Within rev-vdW-DF2//r²SCAN+rVV10, an inhibitor layer of butanethiol (bound by BuSH → C4H9S* + ½ H2) on W(110) + (2×1)-O(3-fold hollow) at θ = 1/2 (A = 1.70 nm² per cell) (remark: r2SCAN+rVV10 missed its lab check on layers' densities and losses) is found to have a reaction energy per added molecule (from 0 to 0.6 per nm²) of -2.02 eV.
Tetrakis(tert-butoxo)hafnium adsorbed on (111)-oriented TiN terminated by a full monolayer of NH instead of the next plane of nitrogen (supercell area 1.47 nm², p_gas = 10 Pa) was studied in transition-state theory on rev-vdW-DF2//r²SCAN+rVV10 (remark: not checked against measurements), where its log10 of the equilibrium fractional coverage by the intact molecule, ignoring reactions (250 °C) equals -8.4.
Within transition-state theory on optB88-vdW//r²SCAN+rVV10, the reaction Cl* + Hf(OtBu)4 → OtBu* + HfCl(OtBu)3 (Hf(OtBu)4 = tetrakis(tert-butoxo)hafnium) on HfO2(-111) (monoclinic, chlorinated, terminal Cl 2.3/nm², bridging Cl 6.9/nm²) (supercell area 1.31 nm², p_gas = 10 Pa) (remark: r2SCAN+rVV10 missed its lab check on sticking probabilities; a higher saddle may lie on the way; crowded by its periodic images; includes the strain of a crowded layer) is found to have a log10 of the net rate per site in s⁻¹, ignoring competing reactions (150 °C) of -16.8, a log10 of the net rate per site in s⁻¹, ignoring competing reactions (250 °C) of -14.8, a log10 of the net rate per site in s⁻¹, ignoring competing reactions (350 °C) of -13.5 and a log10 of the net rate per site in s⁻¹, ignoring competing reactions (450 °C) of -12.5.
Within HSE06-D3(BJ)//r²SCAN+rVV10, the reaction O-H* + HfCp(NMe2)3 → O-Hf(NMe2)3* + CpH (HfCp(NMe2)3 = (cyclopentadienyl)tris(dimethylamido)hafnium) on 4H-SiC(0001), with one OH on each top Si atom (0.98 nm² cell) (remark: not checked against measurements; on the hexagonally stacked one of this polytype's two terraces; other bonds change too; the gaseous product is hardly bound there) is found to have a reaction energy (from the separated reactants to the adsorbed products) of -0.69 eV.
The reaction O-H* + Mn(iPr-amd)2 → O-Mn(iPr-amd)* + HiPr-amd (Mn(iPr-amd)2 = bis(N,N'-diisopropylacetamidinato)manganese) at a full inhibitor layer of (dimethylamino)trimethylsilane (bound by SiMe3(NMe2) + H* → SiC3H9* + C2H7N; 0.7 per nm²) on methylated amorphous SiO2 (a model of SiOCH), with 2.8 Si-CH3 and 1.4 OH per nm² (1.45 nm² cell, gas at 10 Pa) was studied in transition-state theory on r²SCAN+rVV10 (remark: not checked against measurements; from a constrained structure, not a true saddle; one patch of a glass that a learned potential made; the product can fall back, so it assumes a further step that takes 1 s; the slab may have a lower form; with estimated vibrations), where its log10 of the net rate per site in s⁻¹, ignoring competing reactions (150 °C) equals -0.5, its log10 of the net rate per site in s⁻¹, ignoring competing reactions (250 °C) equals -1.0 and its log10 of the net rate per site in s⁻¹, ignoring competing reactions (350 °C) equals -1.8.
The reaction O-H* + MoO2(acac)2 → O-MoO2(acac)* + Hacac (MoO2(acac)2 = bis(acetylacetonato)dioxomolybdenum) at a full inhibitor layer of (dimethylamino)trimethylsilane (bound by SiMe3(NMe2) + H* → SiC3H9* + C2H7N; 2.7 per nm²) on amorphous Al2O3 surface with an OH density of 7.2 nm⁻² (A = 1.11 nm² per cell) was studied in r²SCAN+rVV10 (remark: not checked against measurements; one patch of a glass that a learned potential made; the slab has a lower form), where its reaction energy (from the separated reactants to the adsorbed products) equals -0.60 eV and its reaction energy (from the separated reactants to the separated products) equals -0.11 eV.
Within transition-state theory on r²SCAN+rVV10, tricarbonyl(trimethylenemethane)ruthenium adsorbed on a full inhibitor layer of 1,3-diisopropylimidazol-2-ylidene (bound by IiPr → IiPr*; 1.3 per nm²) on clean Cu(111) surface (supercell area 1.48 nm², p_gas = 10 Pa) (remark: not checked against measurements; with estimated vibrations) is found to have a log10 of the equilibrium fractional coverage by the intact molecule, ignoring reactions (250 °C) of -9.9.
The reaction Si-H* + Ru(dmbd)(CO)3 → Si-Ru(CO)3(dmbd·H)* (Ru(dmbd)(CO)3 = tricarbonyl(2,3-dimethylbutadiene)ruthenium) on Si(100)-(2×1), with one OH and one H on each dimer, and every OH on the same side of the row (1.18 nm² cell, gas at 10 Pa) was studied in transition-state theory on optB88-vdW//r²SCAN+rVV10 (remark: r2SCAN+rVV10 missed its lab check on sticking probabilities; the saddle may be that of another motion; with estimated vibrations), where its log10 of the rate constant of the reaction from the adsorbed state in s⁻¹ (250 °C) equals -0.6.
Within transition-state theory on r²SCAN+rVV10, Co(CO)3(NO) adsorbed on clean Ru(0001) surface (supercell area 1.01 nm², p_gas = 10 Pa) is found to have a log10 of the equilibrium fractional coverage by the intact molecule, ignoring reactions (250 °C) of 0.0.
The reaction C8H17S* → C8H17* + S* at a full inhibitor layer of 1-octanethiol (bound by OctSH → C8H17S* + ½ H2; 5.9 per nm²) on bare Mo(110) (1.54 nm² cell) was studied in transition-state theory on r²SCAN+rVV10 (remark: this method missed its lab check on layers' densities and losses; the products may lie far above their lowest places; with estimated vibrations), where its log10 of the reverse rate constant in s⁻¹ (250 °C) equals 8.3.
The reaction Ru(EtCp)2 → Ru(EtCp)* + EtCp* (Ru(EtCp)2 = bis(ethylcyclopentadienyl)ruthenium) on Co(0001) at full monolayer H* coverage on fcc sites (supercell area 0.84 nm², p_gas = 10 Pa) was studied in transition-state theory on r²SCAN+rVV10 (remark: this method missed its lab check on sticking probabilities; a higher saddle may lie on the way; an unconfirmed saddle; another reaction may be faster; crowded by its periodic images; with estimated vibrations), where its log10 of the prefactor of the reaction from the adsorbed state in s⁻¹ (250 °C) equals 12.5 and its log10 of the rate constant of the reaction from the adsorbed state in s⁻¹ (250 °C) equals -8.4.
Within transition-state theory on rev-vdW-DF2//r²SCAN+rVV10, HfCl4 adsorbed on a full inhibitor layer of pyridine (bound by pyridine → C5H4N* + ½ H2; 4.2 per nm²) on clean Pt(111) surface (supercell area 1.67 nm², p_gas = 10 Pa) (remark: not checked against measurements; with estimated vibrations) is found to have a log10 of the equilibrium fractional coverage by the intact molecule, ignoring reactions (250 °C) of -9.7.